Relaxed structures from a DFT study of the gas-phase protolysis Ta(OH)3Cl2 + H2O → Ta(OH)4Cl + HCl

They can include metastable forms and fragments. Learned potentials proposed many of the starting structures.

A free molecule (1 Cl, 4 H, 4 O and 1 Ta atoms, singlet), relaxed in ωB97X-D3(BJ):
10
pbc="F F F"
Ta 0 -0.008 -0.003
Cl 0.354 -2.288 -0.631
O 1.291 1.055 0.894
H 1.918 1.597 0.401
O 0.719 0.351 -1.73
H 1.01 -0.176 -2.478
O -1.604 0.947 -0.344
H -2.313 0.972 0.309
O -0.653 -0.781 1.611
H -0.722 -1.668 1.971

The reactants' complex (2 Cl, 5 H, 4 O and 1 Ta atoms, singlet), relaxed in ωB97X-D3(BJ):
12
pbc="F F F"
Ta -0.126 -0.233 0.393
Cl -1.906 -0.594 -1.213
Cl 1.014 -2.075 -0.654
O -1.052 1.393 0.756
H -1.931 1.601 0.423
O 1.465 0.479 1.108
H 1.915 1.321 0.993
O -0.742 -1.304 1.797
H -0.666 -2.251 1.944
O 0.712 0.783 -1.529
H 1.355 0.139 -1.871
H -0.038 0.74 -2.147

An intermediate (2 Cl, 5 H, 4 O and 1 Ta atoms, singlet), relaxed in ωB97X-D3(BJ):
12
pbc="F F F"
Ta -0.068 -0.599 0.462
Cl -0.019 2.664 -0.867
Cl 0.242 -2.672 -0.595
O 1.246 0.554 1.1
H 1.286 1.453 0.705
O -1.63 0.311 0.083
H -1.482 1.231 -0.28
O -0.518 -1.435 2.056
H -0.698 -2.186 2.623
O 0.695 0.032 -1.473
H 0.517 1.061 -1.526
H 0.428 -0.415 -2.286
